DFT results

When the second transition state in the aqueous cleavage of the Sc-N bond of Sc(OH)2(H2O)-NHSc(OH)2(H2O) (a cluster model of ScN) by H2O2 (keeping its O-O bond) (3 further explicit waters, etchant at 1 mol/L, a path on which the metal first binds the new group; at this point: H transfer) is calculated with B3LYP-D4/C-PCM, the Sc-N distance (bond to the leaving group) is 2.209 Å and the magnitude of the imaginary frequency is 670 cm-1.
When gaseous Sc(NH2)3 is calculated with PBE0-D3(BJ), the Sc-N distance (centre to ligand) is 1.994 Å, the intrinsic atomic orbital charge on the central Sc is 1.40 e and the Bader charge on the central Sc is 2.03 e.